Computed values

crystal & system & method & remark & result \\
\hline
gaseous Ru(allyl)Br(CO)3 & name: (allyl)bromotricarbonylruthenium & ωB97M-V//ωB97X-D3(BJ) & - & contribution of bromine 4p atomic orbitals to the molecular orbital that loses an electron on vertical ionization 78 %; contribution of ruthenium 4d atomic orbitals to the molecular orbital that loses an electron on vertical ionization 10 %; contribution of carbon 2p atomic orbitals to the molecular orbital that loses an electron on vertical ionization 8 %; RMS radius of the orbital vacated by vertical ionization 1.8 angstrom \\
gaseous PtBr & name: platinum monobromide & ωB97M-V//ωB97X-D3(BJ) & - & contribution of bromine 4p atomic orbitals to the molecular orbital that loses an electron on vertical ionization 63 %; contribution of platinum 5d atomic orbitals to the molecular orbital that loses an electron on vertical ionization 36 %; RMS radius of the orbital vacated by vertical ionization 1.7 angstrom \\
gaseous CHBr3 & name: tribromomethane & ωB97M-V//ωB97X-D3(BJ) & - & contribution of bromine 4p atomic orbitals to the molecular orbital that loses an electron on vertical ionization 100 %; RMS radius of the orbital vacated by vertical ionization 2.2 angstrom \\
gaseous BrCN & name: cyanogen bromide & ωB97M-V//ωB97X-D3(BJ) & - & contribution of bromine 4p atomic orbitals to the molecular orbital that loses an electron on vertical ionization 57 %; contribution of nitrogen 2p atomic orbitals to the molecular orbital that loses an electron on vertical ionization 32 %; contribution of carbon 2p atomic orbitals to the molecular orbital that loses an electron on vertical ionization 10 %; RMS radius of the orbital vacated by vertical ionization 1.7 angstrom \\
gaseous GeH3Br & name: bromogermane & ωB97M-V//ωB97X-D3(BJ) & - & contribution of bromine 4p atomic orbitals to the molecular orbital that loses an electron on vertical ionization 89 %; contribution of hydrogen 1s atomic orbitals to the molecular orbital that loses an electron on vertical ionization 10 %; RMS radius of the orbital vacated by vertical ionization 1.6 angstrom \\
gaseous CrO2Br2 & name: dibromodioxochromium & ωB97M-V//ωB97X-D3(BJ) & - & contribution of bromine 4p atomic orbitals to the molecular orbital that loses an electron on vertical ionization 95 %; contribution of oxygen 2p atomic orbitals to the molecular orbital that loses an electron on vertical ionization 4 %; RMS radius of the orbital vacated by vertical ionization 2.2 angstrom \\
gaseous SiBr(OMe)3 & name: bromotrimethoxysilane & ωB97M-V//ωB97X-D3(BJ) & - & contribution of bromine 4p atomic orbitals to the molecular orbital that loses an electron on vertical ionization 65 %; contribution of oxygen 2p atomic orbitals to the molecular orbital that loses an electron on vertical ionization 27 %; contribution of hydrogen 1s atomic orbitals to the molecular orbital that loses an electron on vertical ionization 4 %; RMS radius of the orbital vacated by vertical ionization 2.0 angstrom \\
gaseous SbF2Br & name: bromodifluoroantimony & ωB97M-V//ωB97X-D3(BJ) & - & contribution of bromine 4p atomic orbitals to the molecular orbital that loses an electron on vertical ionization 64 %; contribution of antimony 5s atomic orbitals to the molecular orbital that loses an electron on vertical ionization 13 %; contribution of antimony 5p atomic orbitals to the molecular orbital that loses an electron on vertical ionization 12 %; contribution of fluorine 2p atomic orbitals to the molecular orbital that loses an electron on vertical ionization 10 %; RMS radius of the orbital vacated by vertical ionization 1.9 angstrom \\
gaseous [InBr3]2 & name: indium tribromide dimer & ωB97M-V//ωB97X-D3(BJ) & - & contribution of bromine 4p atomic orbitals to the molecular orbital that loses an electron on vertical ionization 98 %; RMS radius of the orbital vacated by vertical ionization 1.8 angstrom \\
gaseous ZnMeBr & name: bromo(methyl)zinc & ωB97M-V//ωB97X-D3(BJ) & - & contribution of bromine 4p atomic orbitals to the molecular orbital that loses an electron on vertical ionization 98 %; RMS radius of the orbital vacated by vertical ionization 1.3 angstrom \\
gaseous AsHBr2 & name: dibromoarsine & ωB97M-V//ωB97X-D3(BJ) & - & contribution of bromine 4p atomic orbitals to the molecular orbital that loses an electron on vertical ionization 59 %; contribution of arsenic 4p atomic orbitals to the molecular orbital that loses an electron on vertical ionization 24 %; contribution of arsenic 4s atomic orbitals to the molecular orbital that loses an electron on vertical ionization 9 %; contribution of hydrogen 1s atomic orbitals to the molecular orbital that loses an electron on vertical ionization 7 %; RMS radius of the orbital vacated by vertical ionization 2.1 angstrom \\
gaseous SO2Br2 & name: dibromodioxosulfur & ωB97M-V//ωB97X-D3(BJ) & - & contribution of bromine 4p atomic orbitals to the molecular orbital that loses an electron on vertical ionization 98 %; RMS radius of the orbital vacated by vertical ionization 2.1 angstrom \\
gaseous GeHBr & name: bromogermylene & ωB97M-V//ωB97X-D3(BJ) & - & contribution of bromine 4p atomic orbitals to the molecular orbital that loses an electron on vertical ionization 35 %; contribution of germanium 4p atomic orbitals to the molecular orbital that loses an electron on vertical ionization 30 %; contribution of hydrogen 1s atomic orbitals to the molecular orbital that loses an electron on vertical ionization 17 %; contribution of germanium 4s atomic orbitals to the molecular orbital that loses an electron on vertical ionization 16 %; RMS radius of the orbital vacated by vertical ionization 1.9 angstrom \\
gaseous RhBr4 & name: rhodium tetrabromide & ωB97M-V//ωB97X-D3(BJ) & spin-contaminated & contribution of bromine 4p atomic orbitals to the molecular orbital that loses an electron on vertical ionization 61 %; contribution of rhodium 4d atomic orbitals to the molecular orbital that loses an electron on vertical ionization 38 %; RMS radius of the orbital vacated by vertical ionization 2.1 angstrom \\
gaseous GeF3Br & name: bromotrifluorogermane & ωB97M-V//ωB97X-D3(BJ) & - & contribution of bromine 4p atomic orbitals to the molecular orbital that loses an electron on vertical ionization 94 %; RMS radius of the orbital vacated by vertical ionization 1.3 angstrom \\
gaseous BrF2 & name: bromine difluoride & ωB97M-V//ωB97X-D3(BJ) & - & contribution of bromine 4p atomic orbitals to the molecular orbital that loses an electron on vertical ionization 69 %; contribution of fluorine 2p atomic orbitals to the molecular orbital that loses an electron on vertical ionization 31 %; RMS radius of the orbital vacated by vertical ionization 1.4 angstrom \\
gaseous AlBr3(NHMe2) & name: tribromo(dimethylamine)aluminium & ωB97M-V//ωB97X-D3(BJ) & - & contribution of bromine 4p atomic orbitals to the molecular orbital that loses an electron on vertical ionization 100 %; RMS radius of the orbital vacated by vertical ionization 2.5 angstrom \\
gaseous SnBr2 & name: tin dibromide & ωB97M-V//ωB97X-D3(BJ) & - & contribution of bromine 4p atomic orbitals to the molecular orbital that loses an electron on vertical ionization 57 %; contribution of tin 5s atomic orbitals to the molecular orbital that loses an electron on vertical ionization 23 %; contribution of tin 5p atomic orbitals to the molecular orbital that loses an electron on vertical ionization 17 %; RMS radius of the orbital vacated by vertical ionization 2.3 angstrom \\
gaseous MgBr2 & name: magnesium dibromide & ωB97M-V//ωB97X-D3(BJ) & - & contribution of bromine 4p atomic orbitals to the molecular orbital that loses an electron on vertical ionization 99 %; RMS radius of the orbital vacated by vertical ionization 2.6 angstrom \\
gaseous TiCl3Br & name: bromotrichlorotitanium & ωB97M-V//ωB97X-D3(BJ) & - & contribution of bromine 4p atomic orbitals to the molecular orbital that loses an electron on vertical ionization 76 %; contribution of chlorine 3p atomic orbitals to the molecular orbital that loses an electron on vertical ionization 21 %; RMS radius of the orbital vacated by vertical ionization 1.9 angstrom \\
gaseous SnHBr3 & name: tribromohydridotin & ωB97M-V//ωB97X-D3(BJ) & - & contribution of bromine 4p atomic orbitals to the molecular orbital that loses an electron on vertical ionization 99 %; RMS radius of the orbital vacated by vertical ionization 2.2 angstrom \\
gaseous BHBr2 & name: dibromoborane & ωB97M-V//ωB97X-D3(BJ) & - & contribution of bromine 4p atomic orbitals to the molecular orbital that loses an electron on vertical ionization 97 %; RMS radius of the orbital vacated by vertical ionization 1.9 angstrom \\
gaseous C2H5Br & name: bromoethane & ωB97M-V//ωB97X-D3(BJ) & - & contribution of bromine 4p atomic orbitals to the molecular orbital that loses an electron on vertical ionization 92 %; contribution of hydrogen 1s atomic orbitals to the molecular orbital that loses an electron on vertical ionization 5 %; RMS radius of the orbital vacated by vertical ionization 1.4 angstrom \\
gaseous VO2Br & name: bromodioxovanadium & ωB97M-V//ωB97X-D3(BJ) & - & contribution of bromine 4p atomic orbitals to the molecular orbital that loses an electron on vertical ionization 90 %; contribution of oxygen 2p atomic orbitals to the molecular orbital that loses an electron on vertical ionization 9 %; RMS radius of the orbital vacated by vertical ionization 1.5 angstrom \\
gaseous Ru(allyl)Br(CO)2 & name: (allyl)bromodicarbonylruthenium & ωB97M-V//ωB97X-D3(BJ) & - & contribution of bromine 4p atomic orbitals to the molecular orbital that loses an electron on vertical ionization 57 %; contribution of ruthenium 4d atomic orbitals to the molecular orbital that loses an electron on vertical ionization 31 %; contribution of carbon 2p atomic orbitals to the molecular orbital that loses an electron on vertical ionization 8 %; RMS radius of the orbital vacated by vertical ionization 1.9 angstrom \\
gaseous MoO2ClBr & name: bromochlorodioxomolybdenum & ωB97M-V//ωB97X-D3(BJ) & - & contribution of bromine 4p atomic orbitals to the molecular orbital that loses an electron on vertical ionization 89 %; contribution of oxygen 2p atomic orbitals to the molecular orbital that loses an electron on vertical ionization 10 %; RMS radius of the orbital vacated by vertical ionization 1.6 angstrom \\
gaseous SiCl3Br & name: bromotrichlorosilane & ωB97M-V//ωB97X-D3(BJ) & - & contribution of bromine 4p atomic orbitals to the molecular orbital that loses an electron on vertical ionization 77 %; contribution of chlorine 3p atomic orbitals to the molecular orbital that loses an electron on vertical ionization 22 %; RMS radius of the orbital vacated by vertical ionization 1.9 angstrom \\
gaseous CF2ClBr & name: bromochlorodifluoromethane & ωB97M-V//ωB97X-D3(BJ) & - & contribution of bromine 4p atomic orbitals to the molecular orbital that loses an electron on vertical ionization 80 %; contribution of chlorine 3p atomic orbitals to the molecular orbital that loses an electron on vertical ionization 19 %; RMS radius of the orbital vacated by vertical ionization 1.7 angstrom \\
gaseous BiBr3 & name: bismuth tribromide & ωB97M-V//ωB97X-D3(BJ) & - & contribution of bromine 4p atomic orbitals to the molecular orbital that loses an electron on vertical ionization 76 %; contribution of bismuth 6p atomic orbitals to the molecular orbital that loses an electron on vertical ionization 13 %; contribution of bismuth 6s atomic orbitals to the molecular orbital that loses an electron on vertical ionization 10 %; RMS radius of the orbital vacated by vertical ionization 2.5 angstrom \\
gaseous GeH2Br2 & name: dibromogermane & ωB97M-V//ωB97X-D3(BJ) & - & contribution of bromine 4p atomic orbitals to the molecular orbital that loses an electron on vertical ionization 99 %; RMS radius of the orbital vacated by vertical ionization 2.2 angstrom \\
gaseous AsClBr2 & name: dibromochloroarsine & ωB97M-V//ωB97X-D3(BJ) & - & contribution of bromine 4p atomic orbitals to the molecular orbital that loses an electron on vertical ionization 54 %; contribution of arsenic 4p atomic orbitals to the molecular orbital that loses an electron on vertical ionization 19 %; contribution of chlorine 3p atomic orbitals to the molecular orbital that loses an electron on vertical ionization 14 %; contribution of arsenic 4s atomic orbitals to the molecular orbital that loses an electron on vertical ionization 12 %; RMS radius of the orbital vacated by vertical ionization 2.2 angstrom \\
gaseous MnBr2 & name: manganese dibromide & ωB97M-V//ωB97X-D3(BJ) & spin-contaminated & contribution of bromine 4p atomic orbitals to the molecular orbital that loses an electron on vertical ionization 91 %; contribution of manganese 3d atomic orbitals to the molecular orbital that loses an electron on vertical ionization 8 %; RMS radius of the orbital vacated by vertical ionization 2.5 angstrom \\